1. Ca₂Ir₂Si(111̄) surface (#15), Ca termination above Si: r2SCAN work function 2.90 eV
2. As₃Be₂PSn₂ (#5), O_As, 4c site (0.25, 0.74, 0.7): HSE06 (remark: further charges may be stable) transition level above valence band (+1/-1) 0.18 eV, transition level below conduction band (+1/-1) 1.19 eV, transition level above valence band (-1/-2) 1.19 eV, transition level below conduction band (-1/-2) 0.17 eV
3. LaInO₃ (lanthanum indate) (#194), (101̄0) surface, InO₂ termination above La₂O₂: r2SCAN surface energy 0.80 J/m2
4. Ga₄NiTm(010) surface (#63), 2 Ga termination above Ga and, on the other side, Ga termination above Tm: r2SCAN mean surface energy 1.28 J/m², mean tensile surface stress averaged over directions 1.3 N/m
5. Ga₂SbSe₄ (#126), N_Se, under the most favorable growth conditions for the defect: r²SCAN+rVV10 with HSE06 band edges formation energy with Fermi level at valence band top (charge -1) 3.11 eV
6. BaClNO₃ (#62), S_Cl, host decomposition products as atomic reservoirs: r²SCAN with HSE06 band edges formation energy with Fermi level at valence band top (charge +3) 5.08 eV, formation energy with Fermi level at valence band top (charge +2) 5.55 eV, formation energy with Fermi level at valence band top (charge +1) 6.49 eV, formation energy with Fermi level at valence band top (charge 0) 8.89 eV, formation energy with Fermi level at valence band top (charge -1) 11.77 eV
7. NiSc7Cl12 (R-3), (11-20) surface, ending in Cl over Cl and Cl, from the bulk band edges: HSE06 electron affinity 3.21 eV
8. CaO₅Sr₄(110) surface (#87), SrO termination above SrO, from the bulk band edges: r2SCAN electron affinity 0.09 eV
9. Cd₄MgTe₅ (#119), V_Cd, 4e Wyckoff site, (x, y, z) = (0, 0, 0.2): r²SCAN+rVV10 with HSE06 band edges (remark: further charges may be stable) unpaired electrons (charge +2) 0.00, unpaired electrons (charge 0) 0.00, unpaired electrons (charge -1) 1, unpaired electrons (charge -2) 0.00
10. pyrochlore yttrium dititanate(100) surface (#227), half a layer of Y₂Ti₂ termination above O, from the bulk band edges: r2SCAN ionization energy 6.69 eV
11. Ga₅IrU(112) surface (#123), 2 Ga termination above UIrGa: r2SCAN moment within spheres of topmost atoms (U) 2.34 μB
12. hexagonal lanthana (#164), (Y_La + V_La) complex: PBE0 (remark: the host may rearrange around Y_La–v_La(-1)) transition level above valence band (-1/-3) 2.09 eV
13. Sr3Te2Se (P-3m1), (10-11) surface, ending in half a plane of Sr over Te, Sr and Se, from the bulk band edges: HSE06 electron affinity 2.03 eV
14. Sn₂O(SO₄) (tin(II) oxysulfate) (#114), Mn_Sn, 8e Wyckoff site, (x, y, z) = (0.01, 0.16, 0.13): r²SCAN with HSE06 band edges transition level above valence band (+3/+1) 0.40 eV, transition level below conduction band (+3/+1) 4.19 eV, transition level above valence band (+1/0) 1.28 eV, transition level below conduction band (+1/0) 3.31 eV, transition level above valence band (0/-3) 3.72 eV, transition level below conduction band (0/-3) 0.87 eV
15. ZnO (zinc oxide), (Cu_Zn + Liᵢ) complex: PBE0 transition level above valence band (+1/0) 2.00 eV
16. GaAs (gallium arsenide), As_Ga: DD-RSH-CAM transition level above valence band (+2/+1) 0.53 eV, transition level below conduction band (+2/+1) 0.99 eV, transition level above valence band (+1/0) 0.91 eV, transition level below conduction band (+1/0) 0.62 eV
17. Cu2ZnSiTe2S2 (C2), Al on Si's site, in the growth that favours it most: r²SCAN with HSE06 band edges formation energy with Fermi level at valence band top (charge 0) 0.98 eV, formation energy with Fermi level at valence band top (charge -1) 1.06 eV
18. HgMgP₄Si₂ (#82), small hole polaron: r2SCAN (remark: no self-trapped carrier was found) trapping energy 0.00 eV
19. Ca2VO4Cl (Pbcm), Li on Ca's site, site 4d at 0.36 0.53 0.25: r²SCAN with HSE06 band edges (remark: further charges may be stable) unpaired electrons (charge 0) 1, unpaired electrons (charge -1) 0.00
20. B₂C₂Ca (#140), vanadium atom occupying a Ca lattice site, under the most favorable growth conditions for the defect: r²SCAN with HSE06 band edges formation energy with Fermi level in mid gap 3.10 eV
21. TeO₂ (tellurium dioxide) (#15), V_O⁰, μ_O at the O-rich limit: r²SCAN+rVV10 unrelaxed formation energy 3.52 eV, change of net moment 0.0 μB
22. Ba₃CaIr₂O₉(001) surface (#15), BaO₃ termination above Ir and, on the other side, Ca termination above BaO₃: r2SCAN mean surface energy 1.10 J/m², mean tensile surface stress averaged over directions 0.2 N/m
23. Hf2AlSi2 (Immm), (011) surface, ending in half a plane of Al over HfSi: r2SCAN work function 4.17 eV
24. β-thorium tetrachloride, Thᵢ: r²SCAN+rVV10 with HSE06 band edges (remark: From another starting structure this defect rearranged the whole cell, so a lower form exists, its energies are upper limits, and its levels may be wrong) transition level above valence band (+1/0) 4.30 eV, transition level below conduction band (+1/0) 1.02 eV, transition level above valence band (0/-1) 4.62 eV, transition level below conduction band (0/-1) 0.69 eV, transition level above valence band (-1/-2) 4.93 eV, transition level below conduction band (-1/-2) 0.38 eV
25. Pr₃Tl₅(111) surface (#63), Pr termination above Pr and 2 Tl: r2SCAN work function 3.37 eV
26. SnS₂ (tin disulfide) (#166), V_S, 6c site (0, 0, 0.14): r²SCAN+rVV10 with HSE06 band edges (remark: further charges may be stable) zero phonon line (hole capture at charge +1) 1.31 eV, relaxation energy (hole capture at charge +1) 0.58 eV, mean phonon energy (hole capture at charge +1) 20 meV, lower bound on the Huang Rhys factor (hole capture at charge +1) 28.4, classical barrier to nonradiative capture (hole capture at charge +1) 0.23 eV, emission peak if radiative (hole capture at charge +1) 0.73 eV
27. Ag₂GeS₄Sn (#31), N_S, Wyckoff 2a (0, 0.66, 0.61), at the chemical potential limit that most favors the defect: r²SCAN with HSE06 band edges formation energy with Fermi level at valence band top (charge +2) 3.55 eV, formation energy with Fermi level at valence band top (charge +1) 3.22 eV, formation energy with Fermi level at valence band top (charge 0) 2.99 eV, formation energy with Fermi level at valence band top (charge -1) 3.34 eV
28. Ba₂BiCa₂SSb(112) surface (#107), half a layer of Ca termination above Ba and Sb, from the bulk band edges: r²SCAN+rVV10 ionization energy 2.66 eV
29. Sr2GaTaO6 (I4/m), F on O's site, site 8h at 0.22 0.28 0: r²SCAN with HSE06 band edges (remark: further charges may be stable) zero phonon line (hole capture at charge 0) 4.66 eV, relaxation energy (hole capture at charge 0) 1.10 eV, mean phonon energy (hole capture at charge 0) 80 meV, lower bound on the Huang Rhys factor (hole capture at charge 0) 13.7, classical barrier to nonradiative capture (hole capture at charge 0) 2.88 eV, emission peak if radiative (hole capture at charge 0) 3.56 eV
30. Al₂Mg₂Se₅ (#164), Se_Al, under the most favorable growth conditions for the defect: r²SCAN+rVV10 with HSE06 band edges (remark: further charges may be stable) formation energy with Fermi level at valence band top (charge +1) 1.20 eV, formation energy with Fermi level at valence band top (charge 0) 1.20 eV, formation energy with Fermi level at valence band top (charge -1) 1.92 eV, formation energy with Fermi level at valence band top (charge -2) 3.58 eV, formation energy with Fermi level at valence band top (charge -3) 5.12 eV
31. Sr3W2O9 (C2/c), interstitial Sr: r²SCAN with HSE06 band edges (remark: further charges may be stable) unpaired electrons (charge +2) 0.00, unpaired electrons (charge +1) 1, unpaired electrons (charge 0) 0.00
32. In2TiO3 (Pnma), (100) surface, ending in O over O and In, from the bulk band edges: r²SCAN+U ionization energy 4.92 eV